First-principles data

rhombohedral Ca<sub>2</sub>BiTaO<sub>6</sub> (R-3) | DFT-PBEsol | volume: 14 Å³ per atom
Fe3Al2Sn (P-3m1) | DFT-PBEsol | elastic constant C13: 104.6 GPa | elastic constant C33: 350.1 GPa | elastic constant C44: 94.03 GPa | largest spin moment on one atom: 0.449 μB | Poisson's ratio (Hill average): 0.268 | longitudinal speed of sound in a polycrystal: 6.568 km/s
trigonal Bi<sub>4</sub>Sb<sub>2</sub>Se<sub>3</sub> (P-3m1) | HSE06+D3 | volume: 30 Å³ per atom
trigonal TaNbSi<sub>3</sub>C<sub>5</sub> (P3m1), at 1.5 GPa | PBEsol+DMFT | largest lasting moment of a d shell in the paramagnet: 0.079 μB | largest instantaneous moment of a d shell: 1.626 μB | mass enhancement of the quasiparticles: 1.025
tetragonal V<sub>3</sub>Se<sub>2</sub> (I4/mmm) | rVV10 | volume: 17 Å³ per atom
α-GeTe (R3m), +0.5% uniaxial strain along [1-100] | DFT-PBEsol | energy relative to the unstrained cell: 0.155 meV/atom | uniaxial stress, positive in tension: 0.378 GPa
monoclinic Cs<sub>2</sub>Ag<sub>2</sub>Cd<sub>2</sub>Te<sub>3</sub>Se (C2) | DFT (LDA) (remark: doubtful: it includes the strain energy of another functional's geometry) | formation energy: -0.6 eV per atom
rhombohedral NaLi<sub>2</sub>BiI<sub>6</sub> (R3) | AM05 | computed band gap: 2.7 eV
tetragonal Cu<sub>2</sub>AlGaS<sub>4</sub> (I-4) | DFT-PBEsol | formation energy: -0.7 eV per atom
rhombohedral ordered AlAs<sub>0.2</sub>Sb<sub>0.8</sub> (R3m), at 2 GPa | DFT-PBEsol | lowest optical phonon at the zone centre (negative if imaginary): 36.06 cm⁻¹ | mean lattice thermal conductivity at 300 K: 24.02 W/(m K) | lattice thermal conductivity across the c axis at 300 K: 25.61 W/(m K) | mean lattice thermal conductivity at 300 K with a single isotope of each element: 24.36 W/(m K)
SnGe3RuP4 (P1) | PET-MAD-S 1.6 (machine-learned potential) | shear modulus (Hill average): 63.12 GPa | Young's modulus (Hill average): 155.7 GPa | highest zone-centre vibration of the computed cell: 383.2 cm⁻¹ | energy of mixing from Ge4RuP4 and Sn4RuP4 in the P1 structure: 32.30 meV/atom | Poisson's ratio (Hill average): 0.233 | longitudinal speed of sound in a polycrystal: 5.793 km/s
orthorhombic MnNi (Pmma), on the lattice of MnPt | PET-OMat-S (machine-learned potential) (remark: doubtful: it relaxed to a cell whose proportions differ from the given one's by over 8%) | highest zone-centre vibration of the computed cell: 185.8 cm⁻¹
tetragonal Li<sub>2</sub>TlAsO<sub>4</sub> (I-42m) | DFT-PBEsol | volume: 13 Å³ per atom
hexagonal ZrNiCdAl (P-6m2) | DFT (r2SCAN) | volume: 17 Å³ per atom
tetragonal PtAl<sub>4</sub>Ge (P4/mmm) | hybrid DFT (HSE06) | bulk modulus: 105 GPa
PbCdSn2Te4 (P2/m), -2.4% uniaxial strain along [001] | DFT-PBEsol (remark: without LO-TO splitting) | highest zone-center phonon: 118 cm⁻¹
orthorhombic ordered Sn<sub>0.5</sub>Si<sub>0.5</sub>O<sub>2</sub> (Cmmm), -1% uniaxial strain along [001] | PET-OMat-S (machine-learned potential) | volume: 10 Å³ per atom
CaAg2GeS4 (I222) | DFT (LDA) | formation energy: -0.9 eV per atom
L12 Ni<sub>3</sub>Ge, -3% biaxial strain in the (111) plane | hybrid DFT (HSE06) | computed band gap: 0.0 eV
MgCdGe2As4 (I-4) | hybrid DFT (HSE06) | lowest optical phonon at the zone centre (negative if imaginary): 60.21 cm⁻¹
hexagonal Ca<sub>2</sub>PtAuP<sub>2</sub> (P-6m2) | hybrid DFT (HSE06) | lowest optical phonon at the zone centre (negative if imaginary): 54.84 cm⁻¹
ZnLaRu2Ge2 (P4mm) | rev-vdW-DF2 | formation energy: -0.4 eV per atom
triclinic SrPtSe<sub>6</sub> (P-1) | TASK | computed band gap: 0.8 eV
rhombohedral MgZn<sub>4</sub>S<sub>3</sub>Se<sub>2</sub> (R3m), +3.6% uniaxial strain along [1-100], other dimensions held | hybrid DFT (HSE06) | computed smallest direct gap: 2.428 eV | energy relative to the unstrained cell: 9.085 meV/atom | uniaxial stress, positive in tension: 3.637 GPa